Calculated properties

PBEsol predicts that tantalum cobalt silicide (TaCoSi) (No. 62) (crystal structure from r2SCAN, cell edges b, a, c in order of increasing length) has a ⟨vF⟩ of 2.25 ×10⁵ m/s. r2SCAN+rVV10 on rev-vdW-DF2 geometries predicts that an ordered monolayer of the phosphonic acid C4H11O3P (R-PO(OH)2 → RPO3* + H2, R = butyl) on bare TiN(100) (3.74 molecules per nm², 1 per cell) (remark: this kind of calculation missed its lab check; such changes were mostly too negative) has a work function shift ΔΦ on coating of 0.82 eV. rev-vdW-DF2 predicts that outward diffusive transport of nitrogen at the aluminum termination of θ-CuAl2(001) (4 N adatoms per cell (5.5 per nm²), the least tightly bound one going from its lowest-energy absorbed state 2.15–4.3 Å deep to the lowest-energy one up to 2.15 Å deep, the rest staying on the surface) (remark: not checked against measurements) has an overall classical barrier height (ZPE excluded) of 1.05 eV, a ZPE-corrected barrier minus uncorrected barrier of -0.02 eV and a pre-exponential factor at 300 °C of 8e+12 s⁻¹. HSE06 predicts that C substituting for O in C-type Dy2O3 (remark: a charge may not be stable; the host's gap may be too narrow; 4f levels left out) has a (+/0) defect level above the top of the valence band of 3.06 eV and a donor ionization energy (+/0) of 2.41 eV. r2SCAN + Boltzmann transport predicts that AlB2-type MgB2 (No. 191) (remark: this method missed its lab check) has an electron mean free path in the a direction at 295 K, as the ρλ product over the electron-phonon resistivity of 13.5 nm, a phonon-limited electron mean free path at 295 K along the c axis, calculated as ρλ divided by the phonon-limited resistivity of 18.4 nm, a current-weighted electron mean free path along the a axis at 295 K of 18.3 nm and an electron mean free path along [001], weighted by contribution to the current, at 295 K of 20.6 nm. r2SCAN+rVV10 predicts that one Ar atom in Si3N4 (amorphous) (remark: not checked against measurements; a learned potential made the glass) has an insertion energy at the most favorable site (from the gas phase, negative when bound, median across 5 cells) of 1.12 eV and a solution energy E_sol including ZPE at the lowest-energy site (vs. the free gas, negative = bound, median of 5 cells) of 1.16 eV. r2SCAN+rVV10 predicts that a C atom (in C11H25HfN3; bonded to 3 H and N; 3.0 Å above the adsorbate-free surface's top heavy atom; one of 5 alike) of reacted HfCp(NMe2)3 (turned into C11H25HfN3 (with H2 from the slab, on O)) on α-quartz SiO2(0001) with a geminal silanol density of 9.7 nm⁻² (surface coverage 0.70 nm⁻²) (remark: other products may be lower) has a C–H bond length of 1.09 Å and a C–N bond length of 1.47 Å. r2SCAN ΔSCF gives a Ga atom (neighbours O at 1.83, 1.85, 1.85 and 1.90 Å; nearest metal Ga at 2.80 Å) in a-Ga2O3 (quenched structure 1, no defects) (remark: not checked against measurements; a learned potential made the glass) a Ga 2p chemical shift in binding energy, referenced to the average of all Ga sites in the defect-free film of 0.18 eV. harmonic transition-state theory on optB88-vdW//rev-vdW-DF2 gives the reaction Ru(CH2CHCHCH2)(PhEt)* → Ru(CH2CHCHCH)(PhEt)* + H* on Ru(0001) precovered with 7.5 NH per nm² (1.59 nm² cell, PhEt: ethylbenzene) (remark: the same calculation in rev-vdW-DF2 missed its lab check on clean surfaces' barriers; may be too fast, as any rise to the separated fragments isn't counted) a log10 of the forward rate coefficient in s⁻¹ at 200 °C of 7.8, a log10 of the forward rate coefficient in s⁻¹ at 300 °C of 8.9, a log10 of the forward rate coefficient in s⁻¹ at 400 °C of 9.6 and a log10 of the reactive sticking probability at 300 °C, assuming no blocking by the layer of -1.4. r2SCAN+rVV10 predicts that Mn adatom on free-standing graphene with a H-passivated six-atom pore (one ring missing), one H on each of the 6 rim atoms (activated state for permeation through the membrane) has a deformation energy of the sheet of 3.15 eV. r2SCAN gives interstitial N at the Σ5 (310)[001] symmetric tilt grain boundary in L12 Al3Sc (most stable interstitial site, one solute atom per 1.06 nm²) (remark: not checked against measurements) a segregation energy, E_seg, with the solute at an interstitial site in bulk Al3Sc as reference (negative for attraction) of -1.18 eV. harmonic transition-state theory on r2SCAN+rVV10//rev-vdW-DF2 predicts that the reaction COOH* → CO2* + H* on Si-terminated tetragonal WSi2(112) (remark: the same calculation in rev-vdW-DF2 missed its lab check on barriers) has a log10 of the forward rate coefficient in s⁻¹ at 200 °C of 12.2, a log10 of the forward rate coefficient in s⁻¹ at 300 °C of 12.4, a log10 of the forward rate coefficient in s⁻¹ at 400 °C of 12.5 and a lg(k_rev/s⁻¹) at 300 °C, site-normalised, unit coverages of 3.9. binary-encounter-Bethe (BEB) theory on Hartree-Fock orbitals with an ωB97M-V threshold gives gaseous ZrF (name: zirconium monofluoride) (remark: not checked against measurements; Hartree-Fock's electronic state may differ from DFT's; a ground state's spin is unsure) a total electron-impact ionization cross section at 50 eV of 6.49 Å², a total electron-impact ionization cross section at 70 eV of 6.45 Å², a total electron-impact ionization cross section at 100 eV of 6.09 Å², a total electron-impact ionization cross section at 200 eV of 4.77 Å², a total electron-impact ionization cross section at 500 eV of 2.83 Å² and a total electron-impact ionization cross section at 1000 eV of 1.74 Å². optB88-vdW//rev-vdW-DF2 predicts that the reaction AlCpCl* → AlCl* + (Cp)* on Al/Ni-terminated NiAl(110) (remark: this method puts whole depositions too far uphill) has a ΔE of reaction with adsorbates at infinite separation of 0.33 eV. r2SCAN+rVV10 predicts that the reaction HfCl4 → HfCl3* + Cl* on clean (110) surface of copper (in-plane cell area 1.08 nm²) (remark: this method missed its lab check on barriers; the saddle may be that of another motion) has an ETS − EIS, with the adsorbed state as initial state (IS) of 0.65 eV and a transition-state energy referenced to the reactants at infinite separation of -1.93 eV. PBEsol on HSE06 geometries gives Au on Si's site in diamond cubic Si (Fd-3m) (charge +1, spin 1, about Cs symmetry, nucleus: Si with 4 Si at 2.34 to 2.36 Å, 3.88 Å from the atom with the most spin, mean of 2 alike) (remark: the ground state is unsure) an integrated spin magnetization in the atom's Voronoi volume of 0.037 electrons.